Simulation summary

Calculations on gaseous CF3CF=CH2⁺ (doublet, cation of: 2,3,3,3-tetrafluoropropene) with ωB97X-D3(BJ) yield a Hirshfeld charge of the CH2 group of 0.46 e, a minimum Hirshfeld atomic charge among C atoms with no attached H of 0.23 e, a highest Hirshfeld charge among C atoms not bonded to H of 0.25 e, a lowest Hirshfeld partial charge on any F atom of -0.02 e, a highest Hirshfeld charge on any F atom of 0.11 e and a Hirshfeld spin population on the CH2 group of 0.54. With ωB97X-D3(BJ), we obtain for gaseous CH2NH2⁺ (singlet, cation of: aminomethyl radical) a Hirshfeld charge of the CH2 group of 0.52 e and a Hirshfeld charge of the NH2 group of 0.48 e. With ωB97X-D3(BJ), we obtain for gaseous CH2Ph⁻ (singlet, anion of: benzyl radical) a Hirshfeld charge of the CH2 group of -0.35 e, a Hirshfeld partial atomic charge on the carbon without a bonded hydrogen neighbour of -0.09 e, a lowest net Hirshfeld charge on any CH fragment of -0.17 e and a Hirshfeld charge of the most positive CH group of -0.09 e. Calculations on gaseous MeN=CH2 (name: N-methylmethanimine) with ωB97X-D3(BJ) yield a Hirshfeld charge of the CH2 group of 0.11 e, a q_Hirshfeld(N) of -0.20 e and a Hirshfeld charge of the CH3 group of 0.09 e. With ωB97X-D3(BJ), we obtain for gaseous CH2NMe2⁺ (singlet, cation of: dimethylaminomethyl radical) a Hirshfeld charge of the CH2 group of 0.41 e, a q_Hirshfeld(N) of 0.02 e and a charge on each CH3 unit by Hirshfeld partitioning of 0.29 e. Calculations on gaseous C2H5⁻ (singlet, anion of: ethyl radical) with ωB97X-D3(BJ) (remark: more diffuse functions might bind the anion more; the ion is at best metastable) yield a Hirshfeld charge of the CH2 group of -0.72 e and a Hirshfeld charge of the CH3 group of -0.28 e. Calculations on gaseous (CF3)2C=CH2⁺ (doublet, cation of: hexafluoroisobutene) with ωB97X-D3(BJ) yield a Hirshfeld charge of the CH2 group of 0.49 e, a minimum Hirshfeld atomic charge among C atoms with no attached H of 0.09 e, a highest Hirshfeld charge among C atoms not bonded to H of 0.25 e, a lowest Hirshfeld partial charge on any F atom of -0.02 e, a highest Hirshfeld charge on any F atom of -0.01 e and a Hirshfeld spin population on the CH2 group of 0.47. Calculations on gaseous H2CN⁻ (singlet, anion of: methaniminyl radical) with ωB97X-D3(BJ) yield a Hirshfeld charge of the CH2 group of -0.37 e and a q_Hirshfeld(N) of -0.63 e. Calculations on gaseous CH2C≡CH⁻ (singlet, anion of: propargyl radical) with ωB97X-D3(BJ) yield a Hirshfeld charge of the CH2 group of -0.34 e, a Hirshfeld partial atomic charge on the carbon without a bonded hydrogen neighbour of -0.19 e and a Hirshfeld charge of the CH group of -0.47 e. Calculations on gaseous MeN=CH2⁺ (doublet, cation of: N-methylmethanimine) with ωB97X-D3(BJ) yield a Hirshfeld charge of the CH2 group of 0.50 e, a q_Hirshfeld(N) of 0.10 e, a Hirshfeld charge of the CH3 group of 0.41 e, a Hirshfeld spin population on the CH2 group of 0.15, a Hirshfeld ρs(N) of 0.69 and a Hirshfeld spin population on the CH3 group of 0.16.